* cubic MoC in Fm-3m, on the lattice of NbC: PW91 calculated VBM–CBM gap 0.00 eV; vs experimental value: unstrained MoC (NaCl type, Fm-3m): band gap = 0 eV (a metal, no gap)
* ScAlO$_3$ (scandium aluminate) in #161, under 2.5 GPa pressure: PBE calculated VBM–CBM gap 4.69 eV
* AgLiCSe$_3$ in #9: PBEsol volume 20.6 Å³ per atom
* HgMg$_2$Te$_3$ in #44: PET-OMat-S (machine-learned potential) B$_0$ 35 GPa